Sc4(SO4)5(S2O3) [P1] by DFT-r2SCAN -> V/N 15.0 A^3/atom
tetragonal H₂NiO₃Sr₃ [#127] by DFT-r2SCAN -> V/N 13.1 A^3/atom
VReF6 [R-3] by r²SCAN+U+rVV10 -> V/N 12.9 A^3/atom
triclinic H₇NO₂P₂ [#1] by r²SCAN+D4 -> V/N 10.6 A^3/atom